DFT results

r2SCAN+rVV10 predicts that Pd3S(110) on a BaSrTi2O6(100) [perovskite (110)] substrate has a shortest distance across of 2.08 Å and an interface dipole of 0.947 eV.

a dielectric-dependent hybrid+SOC gives the interface of β-In0.25Al0.75GaO3 with β-AlGaO3, (−201) orientation, at the in-plane lattice constant of β-Ga2O3 an electron barrier from the first layer into the second of 0.289 eV, a theoretical first layer's gap of 5.53 eV and a theoretical second layer's gap of 6.05 eV.

r2SCAN+rVV10 with HSE06 band edges gives SiH on HfSe2 an electron barrier from the lower sheet into the upper of 2.12 eV.

r2SCAN+rVV10 predicts that P63/mmc Ti(10-11) on I23 Bi12GeO20(110) (remark: this method failed a lab check: work of separation) has a work of separation of 3.84 J/m².

r²SCAN predicts that Bi2Ru6Ti5 (#139) has a bulk modulus of 89 GPa.

r2SCAN+rVV10 predicts that Sc2YTe3 (#194) has a mass that the first step takes up as Mg of 13.0 %.

r2SCAN+rVV10 predicts that CaS(100) on a BeTe(100) substrate has a work of separation of 0.934 J/m², a shortest distance across of 2.08 Å and an interface dipole of -2.44 eV.

HSE06+SOC predicts that the interface of Ga0.125In0.875As with AlSb0.5625As0.4375, (001) orientation, at the in-plane lattice constant of In0.625Al0.375As has an electron barrier from the first layer into the second of 1.09 eV, a hole barrier from the first layer into the second of 0.0661 eV, a theoretical first layer's gap of 0.362 eV and a theoretical second layer's gap of 1.52 eV.